DFT results

compound, symmetry, system, functional, remark, result
NbV2Ge2Si4, "Fmm2, orthorhombic", -, DFT-PBEsol, -, Debye temperature from elastic wave velocities 628.3 K
BaVCoP2, "I-4m2, tetragonal", at a pressure of 1.5 GPa, DFT-r2SCAN, -, (V − V_0)/V_0 -1.801 %
MgBeCd2Te4, "P3m1, trigonal", -, DFT-PBEsol, -, elastic stiffness constant C13 28.95 GPa; elastic stiffness constant C33 85.45 GPa; elastic stiffness constant C44 12.27 GPa; Poisson's ratio (Voigt–Reuss–Hill average) 0.344; v_L (polycrystal) 3.468 km/s; polycrystalline transverse sound velocity 1.692 km/s
Ti2Si5C7, "R3m, rhombohedral", -, GW (G0W0@PBE), -, theoretical band gap E_g 1.92 eV
Sc2Zn2O5, "P-3m1, trigonal", -, rev-vdW-DF2, without LO-TO splitting, highest-frequency Γ mode without LO–TO splitting 570 cm-1
BeGa2SiN4, I-42m, -, DFT-HSE06, -, bulk modulus B 215 GPa
V2MoCrN4, "P-6m2, hexagonal", -, SevenNet-l3i5 (machine-learned potential), -, bulk modulus B 304 GPa
monoclinic Na2Co2TeO6, -, -, r²SCAN+rVV10, "doubtful: the cells may differ in a second way, such as a distortion that only some of them made, so their differences needn't come from the stated change", theoretical band gap E_g 0.43 eV
Ni2BC, "Pm, monoclinic", -, DFT-HSE06, -, density of electronic states g(E) within roughly 0.4 eV on either side of the Fermi level 0.295 states/eV per atom
Ga5Al3Te3Se5, "P3m1, trigonal", at a pressure of 2 GPa, evGW0@r²SCAN, -, theoretical band gap E_g 1.25 eV
Ti2CrCoPt2Al2, "Pmmm, orthorhombic", under uniaxial strain of +1.5% in the [100] direction, DFT-PBEsol, -, longest Al bond length in the first coordination shell 3.073 angstrom; avg. transverse strain ε_T -0.508 %
UCo2Ni2In, "C2221, orthorhombic", -, SevenNet-0 (machine-learned potential), -, G_VRH 26.05 GPa; Hill Young's modulus E_H 73.71 GPa; highest zone-center phonon frequency of the computed cell 283.1 cm-1; energy relative to the ordered Imm2 structure -2.504 meV/atom; Poisson's ratio (Voigt–Reuss–Hill average) 0.414; v_L (polycrystal) 3.946 km/s
PAuF6, "Fm-3m, cubic", -, DFT-PBEsol, doubtful, orientationally averaged effective hole mass (harmonic average) 3.961 m₀
Hf5CrMn6, "Immm, orthorhombic", -, MACE-MPA-0 (machine-learned potential), -, frequency of the lowest Γ-point optical mode (negative values denote imaginary frequencies) 76.56 cm-1
Zr3Pt2Si4, "C2/m, monoclinic", ε_biax = +1.5% in the (010) plane, revTPSS, -, density of electronic states g(E) within roughly 0.2 eV on either side of the Fermi level 0.303 states/eV per atom; strain-induced change in total energy 5.433 meV/atom; average in-plane stress (tensile positive) 3.386 GPa
tetragonal pentatungsten trisilicide, -, ε_biax = +1.6% in the (110) plane, MS-B86bl, -, density of electronic states g(E) within roughly 0.4 eV on either side of the Fermi level 0.591 states/eV per atom
MnAg3, "P4/mmm, tetragonal", -, DFT-r2SCAN, doubtful: it includes the strain energy of another functional's geometry, ΔE_f 0.06 eV per atom
BiAlO3, R3c, on the lattice of BiFeO3, DFT-PBEsol, -, mean nearest-neighbor separation 1.986 angstrom; mean Al-site bond distance (CN = 6) 1.986 angstrom
Mn2C, "P63/mmc, hexagonal", in the Mn2N lattice, optB88-vdW, -, density of electronic states g(E) within roughly 0.2 eV on either side of the Fermi level 0.538 states/eV per atom
Co2AlSn2, "P-3m1, trigonal", ε_biax = +1% in the (10-10) plane, DFT-r2SCAN, -, volume 16.0 Å3/atom
Sr2TeSe2, I4/mmm, -, SG4, -, orientationally averaged effective hole mass (harmonic average) 0.496 m₀; median optical transition energy E_med 3.766 eV
RbKBa2Sb2, "P-6m2, hexagonal", -, DFT-r2SCAN, -, orientationally averaged effective hole mass (harmonic average) 0.208 m₀
AgAuSn, "F-43m, cubic", -, AM05, -, volume 21.7 Å3/atom
GePb8C3, P3m1, -, DFT-PBEsol, -, volume 25.3 Å3/atom